First-principles data

Crystal & Symmetry & Theory & Result \\
\hline
Hg$_{3}$Cd$_{3}$S$_{5}$Se & #156 & PET-OMAD-S (machine-learned potential) & Voigt–Reuss–Hill shear modulus 14.96 GPa; Hill-averaged Young's modulus 41.28 GPa; C11 78.14 GPa; C12 50.24 GPa; C13 41.77 GPa; C33 91.46 GPa \\
Y$_{5}$Te & #123 & DFT-PBEsol & Voigt–Reuss–Hill shear modulus 25.61 GPa; Hill-averaged Young's modulus 65.15 GPa; C11 91.52 GPa; C12 26.74 GPa; C13 38.82 GPa; C33 50.26 GPa \\
MnPd$_{8}$ & #139 & MACE-MPA-0 (machine-learned potential) & Voigt–Reuss–Hill shear modulus 49.99 GPa; Hill-averaged Young's modulus 134.1 GPa; C11 225.6 GPa; C12 73.43 GPa; C13 125.0 GPa; C33 173.2 GPa \\
Sn$_{5}$S$_{4}$Se & #139 & PET-OMAD-S (machine-learned potential) & Voigt–Reuss–Hill shear modulus 22.75 GPa; Hill-averaged Young's modulus 60.19 GPa; C11 90.09 GPa; C12 67.93 GPa; C13 12.97 GPa; C33 141.3 GPa \\
Au$_{2}$SbCuIn$_{2}$ & #115 & SevenNet-l3i5 (machine-learned potential) & Voigt–Reuss–Hill shear modulus 3.16 GPa; Hill-averaged Young's modulus 9.34 GPa; C11 73.14 GPa; C12 71.03 GPa; C13 62.99 GPa; C33 77.94 GPa \\
Al$_{6}$P$_{3}$As$_{2}$Sb & #156 & PET-MAD-S 1.6 (machine-learned potential) & Voigt–Reuss–Hill shear modulus 39.51 GPa; Hill-averaged Young's modulus 99.92 GPa; C11 125.3 GPa; C12 48.49 GPa; C13 33.85 GPa; C33 153.6 GPa \\
Gd$_{3}$GaO & #115 & SevenNet-l3i5 (machine-learned potential) & Voigt–Reuss–Hill shear modulus 36.21 GPa; Hill-averaged Young's modulus 94.42 GPa; highest zone-center phonon frequency of the computed cell 322.5 1/cm; Poisson's ratio (Voigt–Reuss–Hill average) 0.304; polycrystalline longitudinal sound velocity 3.854 km/s; shear sound speed (polycrystalline) 2.045 km/s \\
MoPt$_{5}$ & #189 & EAM (force field) & Voigt–Reuss–Hill shear modulus 49.58 GPa; Hill-averaged Young's modulus 139.2 GPa; C11 343.1 GPa; C12 228.0 GPa; C13 175.8 GPa; C33 328.1 GPa \\
MnVFe10 & C2/m & PET-OMat-S (machine-learned potential) & Voigt–Reuss–Hill shear modulus 83.74 GPa; Hill-averaged Young's modulus 212.5 GPa; highest zone-center phonon frequency of the computed cell 309.4 1/cm; mixing enthalpy with respect to Cmmm MnFe$_{5}$ and Cmmm VFe$_{5}$ -8.643 meV/atom; Poisson's ratio (Voigt–Reuss–Hill average) 0.269; polycrystalline longitudinal sound velocity 5.750 km/s \\
CaPdO$_{3}$ & #182 & SevenNet-0 (machine-learned potential) & Voigt–Reuss–Hill shear modulus 33.14 GPa; Hill-averaged Young's modulus 88.71 GPa; C11 127.2 GPa; C12 74.47 GPa; C13 67.75 GPa; C33 151.2 GPa \\
V$_{3}$Re$_{2}$WP$_{6}$ & #162 & SevenNet-l3i5 (machine-learned potential) & Voigt–Reuss–Hill shear modulus 82.69 GPa; Hill-averaged Young's modulus 219.5 GPa; highest zone-center phonon frequency of the computed cell 425.5 1/cm; mixing enthalpy with respect to P$\bar{3}$m1 VWP$_{2}$ and P$\bar{3}$m1 VReP$_{2}$ 2.571 meV/atom; Poisson's ratio (Voigt–Reuss–Hill average) 0.327; polycrystalline longitudinal sound velocity 5.910 km/s \\
NaLi$_{2}$KI$_{4}$ & #121 & DFT-PBEsol & Voigt–Reuss–Hill shear modulus 1.07 GPa; Hill-averaged Young's modulus 3.11 GPa; C11 13.80 GPa; C12 10.92 GPa; C13 11.75 GPa \\
Cu4SO3 & I-42m & MACE-MPA-0 (machine-learned potential) & Voigt–Reuss–Hill shear modulus 14.45 GPa; Hill-averaged Young's modulus 41.58 GPa; highest zone-center phonon frequency of the computed cell 464.2 1/cm; mixing enthalpy with respect to P42/mmc CuO and P42/mmc CuS 51.25 meV/atom; Poisson's ratio (Voigt–Reuss–Hill average) 0.439 \\
Ga2AlNP2 & P3m1 & DFT-PBEsol & Voigt–Reuss–Hill shear modulus 48.41 GPa; Hill-averaged Young's modulus 124.8 GPa; C11 157.9 GPa; C12 68.38 GPa; C13 55.44 GPa; C33 216.3 GPa \\
InAlSe$_{2}$ & #12 & DFT-PBEsol & Voigt–Reuss–Hill shear modulus 12.52 GPa; Hill-averaged Young's modulus 31.73 GPa; Poisson's ratio (Voigt–Reuss–Hill average) 0.267; polycrystalline longitudinal sound velocity 2.989 km/s; shear sound speed (polycrystalline) 1.685 km/s; θ$_{D}$^el 183.3 K \\
Mg4Pt2GaGe & P-6m2 & SevenNet-l3i5 (machine-learned potential) & Voigt–Reuss–Hill shear modulus 18.67 GPa; Hill-averaged Young's modulus 52.02 GPa; C11 136.0 GPa; C12 106.2 GPa; C13 48.70 GPa; C33 94.72 GPa \\
ScYN2 & P2/m & DFT-PBEsol & Voigt–Reuss–Hill shear modulus 138.9 GPa; Hill-averaged Young's modulus 333.4 GPa; Poisson's ratio (Voigt–Reuss–Hill average) 0.201; polycrystalline longitudinal sound velocity 8.393 km/s; shear sound speed (polycrystalline) 5.137 km/s; θ$_{D}$^el 722.4 K \\
Ba$_{3}$In$_{4}$O$_{9}$ & #148 & MACE-MPA-0 (machine-learned potential) & Voigt–Reuss–Hill shear modulus 45.68 GPa; Hill-averaged Young's modulus 119.4 GPa; C11 186.1 GPa; C12 78.75 GPa; C13 49.53 GPa; C33 202.5 GPa \\
In$_{7}$As$_{2}$Sb$_{5}$ & #160 & MACE-MPA-0+D3(BJ) (machine-learned potential) & Voigt–Reuss–Hill shear modulus 17.33 GPa; Hill-averaged Young's modulus 46.27 GPa; C11 77.83 GPa; C12 35.93 GPa; C13 28.85 GPa; C33 78.17 GPa \\
Pb$_{4}$Cd$_{2}$SeS$_{3}$Te$_{2}$ & #8 & DFT-PBEsol & Voigt–Reuss–Hill shear modulus 21.45 GPa; Hill-averaged Young's modulus 57.25 GPa; highest zone-center phonon frequency of the computed cell 209.9 1/cm; mixing enthalpy with respect to P3m1 Pb$_{2}$CdSe$_{2}$Te and P3m1 Pb$_{2}$CdS$_{2}$Te 4.183 meV/atom; Poisson's ratio (Voigt–Reuss–Hill average) 0.335; polycrystalline longitudinal sound velocity 3.333 km/s \\
BeCdZn$_{2}$Te$_{4}$ & #8 & PET-OMat-S (machine-learned potential) & Voigt–Reuss–Hill shear modulus 21.26 GPa; Hill-averaged Young's modulus 54.74 GPa; highest zone-center phonon frequency of the computed cell 434.4 1/cm; mixing enthalpy with respect to Cm BeZnTe$_{2}$ and Cm CdZnTe$_{2}$ 23.72 meV/atom; Poisson's ratio (Voigt–Reuss–Hill average) 0.288; polycrystalline longitudinal sound velocity 3.633 km/s \\
NaMg$_{2}$InSe$_{4}$ & #121 & PET-OMAD-S (machine-learned potential) & Voigt–Reuss–Hill shear modulus 9.94 GPa; Hill-averaged Young's modulus 27.44 GPa; C11 49.75 GPa; C12 32.55 GPa; C13 34.72 GPa; C33 41.80 GPa \\
RbTlO$_{2}$ & #160 & PET-OMAD-S (machine-learned potential) & Voigt–Reuss–Hill shear modulus 25.59 GPa; Hill-averaged Young's modulus 69.00 GPa; C11 124.4 GPa; C12 68.67 GPa; C13 36.56 GPa; C33 149.4 GPa \\
Nb6Pt3CuNi2 & C2/m & PET-OMat-S (machine-learned potential) & Voigt–Reuss–Hill shear modulus 81.91 GPa; Hill-averaged Young's modulus 215.3 GPa; highest zone-center phonon frequency of the computed cell 255.9 1/cm; mixing enthalpy with respect to P4/mmm Nb$_{2}$PtNi and P4/mmm Nb$_{2}$PtCu -0.170 meV/atom; Poisson's ratio (Voigt–Reuss–Hill average) 0.314; polycrystalline longitudinal sound velocity 5.080 km/s \\
ScTi$_{2}$Al$_{4}$ & #139 & PET-OMAD-S (machine-learned potential) & Voigt–Reuss–Hill shear modulus 56.10 GPa; Hill-averaged Young's modulus 139.3 GPa; C11 164.9 GPa; C12 68.53 GPa; C13 61.69 GPa; C33 112.5 GPa \\
InAl$_{2}$PAs$_{2}$ & #119 & GFN1-xTB (tight binding) & Voigt–Reuss–Hill shear modulus 17.25 GPa; Hill-averaged Young's modulus 47.54 GPa; C11 100.6 GPa; C12 40.74 GPa; C13 55.03 GPa; C33 80.47 GPa \\
CdHgZn$_{3}$Se$_{5}$ & #44 & PET-OMAD-S (machine-learned potential) & Voigt–Reuss–Hill shear modulus 21.46 GPa; Hill-averaged Young's modulus 57.19 GPa; Poisson's ratio (Voigt–Reuss–Hill average) 0.333; polycrystalline longitudinal sound velocity 3.748 km/s; shear sound speed (polycrystalline) 1.877 km/s; θ$_{D}$^el 215.4 K \\
Mg$_{2}$ZnCd$_{3}$S$_{2}$Se$_{4}$ & #1 & PET-OMat-S+D3(BJ) (machine-learned potential) & Voigt–Reuss–Hill shear modulus 16.44 GPa; Hill-averaged Young's modulus 44.81 GPa; highest zone-center phonon frequency of the computed cell 357.8 1/cm; mixing enthalpy with respect to Cmc21 MgCd$_{2}$SSe$_{2}$ and Cmc21 MgZn$_{2}$SSe$_{2}$ 3.032 meV/atom; Poisson's ratio (Voigt–Reuss–Hill average) 0.363; polycrystalline longitudinal sound velocity 4.109 km/s \\
In$_{3}$AlAs$_{3}$Sb & #6 & DFT-PBEsol & Voigt–Reuss–Hill shear modulus 26.28 GPa; Hill-averaged Young's modulus 67.92 GPa; Poisson's ratio (Voigt–Reuss–Hill average) 0.292; theoretical Vickers hardness (H$_{v}$, empirical model) 3.968 GPa; polycrystalline longitudinal sound velocity 4.125 km/s; shear sound speed (polycrystalline) 2.234 km/s \\
Zr4Ag4AlGa3 & Imm2 & SevenNet-l3i5 (machine-learned potential) & Voigt–Reuss–Hill shear modulus 36.19 GPa; Hill-averaged Young's modulus 97.64 GPa; highest zone-center phonon frequency of the computed cell 280.8 1/cm; Poisson's ratio (Voigt–Reuss–Hill average) 0.349; polycrystalline longitudinal sound velocity 4.518 km/s; shear sound speed (polycrystalline) 2.175 km/s \\
In$_{5}$P$_{4}$As & #119 & PET-OMAD-S+D3(BJ) (machine-learned potential) & Voigt–Reuss–Hill shear modulus 29.48 GPa; Hill-averaged Young's modulus 77.12 GPa; C11 113.5 GPa; C12 32.68 GPa; C13 54.71 GPa; C33 91.83 GPa \\
PbSi5C6 & C222 & PET-OMAD-S (machine-learned potential) & Voigt–Reuss–Hill shear modulus 132.2 GPa; Hill-averaged Young's modulus 322.7 GPa; Poisson's ratio (Voigt–Reuss–Hill average) 0.220; polycrystalline longitudinal sound velocity 8.503 km/s; shear sound speed (polycrystalline) 5.092 km/s; θ$_{D}$^el 745.5 K \\